Simulation summary

According to GGA-PBE, Fe2Co3Pt (Cmmm) (-2% biaxial strain in the (001) plane) has a longest distance from Co to its first shell of neighbours of 2.961 Å and a strain normal to the (001) plane of 3.824 %.
At the GGA-PBEsol level, Fe$_5$CoNi$_2$B$_8$ (Pm) (uniaxially strained by +2% along [100]) shows a longest distance from Co to its first shell of neighbours of 2.132 Å and a mean transverse strain of -0.670 %.
At the GGA-PBE level, WMoCo2Al4 (Pmm2) (-0.5% biaxial strain in the (001) plane) (remark: not the ground state) shows a longest distance from Co to its first shell of neighbours of 2.950 Å and a strain normal to the (001) plane of 0.472 %.
According to GGA-PBEsol, CoPd (Pmmn) (biaxial ε$_∥$ = -0.75%, (010) plane) has a longest distance from Co to its first shell of neighbours of 2.880 Å and a strain normal to the (010) plane of 1.135 %.
According to GGA-PBE, IrCoCu2Al4 intermetallic (No. 35) (+1.5% [010] uniaxial strain) has a longest distance from Co to its first shell of neighbours of 3.107 Å and a mean transverse strain of -0.324 %.
According to GGA-PBE, Co$_3$NiCu$_2$ (Cm) (uniaxially strained by -2% along [010]) has a longest distance from Co to its first shell of neighbours of 2.586 Å and a mean transverse strain of 0.637 %.
According to GGA-PBEsol, FeCoPtNi (Pm) (uniaxially strained by -1.5% along [100]) has a longest distance from Co to its first shell of neighbours of 2.908 Å.
According to GGA-PBEsol, Co$_2$Pt$_3$Ni (C2/m) (biaxial ε$_∥$ = -0.5%, (001) plane) has a longest distance from Co to its first shell of neighbours of 2.731 Å and a strain normal to the (001) plane of 0.508 %.
At the GGA-PBE level, KNaCo$_4$Se$_4$ (C2/m) (biaxial ε$_∥$ = +0.75%, (001) plane) shows a longest distance from Co to its first shell of neighbours of 2.362 Å and a strain normal to the (001) plane of -0.508 %.
According to GGA-PBEsol, Co4HfZrSi4 (Cmmm) (+3% biaxial strain in the (001) plane) has a longest distance from Co to its first shell of neighbours of 2.248 Å and a strain normal to the (001) plane of -1.571 %.
According to GGA-PBEsol, CoNi$_3$B$_2$ (Fmm2) has a longest distance from Co to its first shell of neighbours of 2.676 Å.
At the GGA-PBEsol level, IrCo$_2$NiAl$_4$ (Pmmm) (biaxial ε$_∥$ = -0.75%, (001) plane) shows a longest distance from Co to its first shell of neighbours of 2.479 Å and a strain normal to the (001) plane of 1.008 %.
At the GGA-PBE level, Fe$_2$CoNi (P2/m) (biaxial ε$_∥$ = -0.8%, (100) plane) shows a longest distance from Co to its first shell of neighbours of 2.464 Å and a strain normal to the (100) plane of 0.460 %.
According to GGA-PBEsol, Co$_2$AgCu$_2$ (C2/m) (uniaxially strained by -2% along [001]) has a longest distance from Co to its first shell of neighbours of 2.794 Å and a mean transverse strain of 0.867 %.
At the GGA-PBEsol level, Sc$_3$CoC$_4$ (Immm) (biaxial ε$_∥$ = +1.5%, (001) plane) shows a longest distance from Co to its first shell of neighbours of 2.042 Å and a strain normal to the (001) plane of -0.831 %.
At the GGA-PBE level, Fe$_3$Co$_2$Ni (Cmmm) (uniaxially strained by -1% along [010]) shows a longest distance from Co to its first shell of neighbours of 3.062 Å and a mean transverse strain of 0.396 %.
At the GGA-PBEsol level, Ti2Ta2NbCo5 (P4/mmm) (-1.5% biaxial strain in the (110) plane) (remark: doubtful) shows a longest distance from Co to its first shell of neighbours of 2.954 Å.
According to GGA-PBEsol, Co2P (Pnma) has a longest distance from Co to its first shell of neighbours of 2.899 Å.
At the GGA-PBEsol level, RuCoSi$_2$ (P2$_1$) (biaxial ε$_∥$ = -1%, (001) plane) shows a longest distance from Co to its first shell of neighbours of 2.831 Å and a strain normal to the (001) plane of 0.981 %.
According to GGA-PBEsol, Fe$_2$Co (Fmmm) (biaxial ε$_∥$ = +1.5%, (010) plane) has a longest distance from Co to its first shell of neighbours of 2.449 Å and a strain normal to the (010) plane of -1.115 %.
According to GGA-PBEsol, Fe$_2$CoNi$_3$B$_6$ (Amm2) (biaxial ε$_∥$ = -0.75%, (010) plane) has a longest distance from Co to its first shell of neighbours of 2.129 Å and a strain normal to the (010) plane of 0.959 %.
According to GGA-PBE, La2Co3 (Cmce) (+1% biaxial strain in the (001) plane) has a longest distance from Co to its first shell of neighbours of 2.449 Å and a strain normal to the (001) plane of -1.816 %.
According to r²SCAN, Co2Ni3Si10 (Immm) has a longest distance from Co to its first shell of neighbours of 2.307 Å.
According to GGA-PBE, RuIrCo (Imm2) (uniaxially strained by -0.8% along [001]) has a longest distance from Co to its first shell of neighbours of 2.677 Å and a mean transverse strain of 0.193 %.
At the GGA-PBEsol level, CoNi3Si8 (Cmmm) (+3% uniaxial strain along [010]) shows a longest distance from Co to its first shell of neighbours of 2.303 Å and a mean transverse strain of -1.088 %.
At the GGA-PBEsol level, CoPdSi$_2$ (P2$_1$) (uniaxially strained by +1.2% along [100]) shows a longest distance from Co to its first shell of neighbours of 2.881 Å and a mean transverse strain of -0.452 %.
According to DFT-LDA, FeCoNi (Imm2) (uniaxially strained by +3% along [010]) has a longest distance from Co to its first shell of neighbours of 2.467 Å and a mean transverse strain of -1.022 %.
At the GGA-PBEsol level, CoAg$_2$Cu (Pmm2) (at 12 gigapascals) shows a longest distance from Co to its first shell of neighbours of 2.716 Å and a change in volume of -6.698 %.
At the GGA-PBEsol level, LaCoAl$_4$ (Pmma) (uniaxially strained by -2.4% along [001]) shows a longest distance from Co to its first shell of neighbours of 2.565 Å and a mean transverse strain of 0.514 %.
At the GGA-PBE level, Mn$_3$Co$_3$Sn$_2$ (Amm2) shows a longest distance from Co to its first shell of neighbours of 2.940 Å.
According to GGA-PBE, RuCoPtSi$_6$ (Imm2) (biaxial ε$_∥$ = +0.75%, (100) plane) has a longest distance from Co to its first shell of neighbours of 2.337 Å and a strain normal to the (100) plane of -0.615 %.
According to GGA-PBEsol, Ti$_3$NbCo$_{12}$ (Cmmm) (biaxial ε$_∥$ = -2.25%, (010) plane) has a longest distance from Co to its first shell of neighbours of 2.572 Å and a strain normal to the (010) plane of 1.599 %.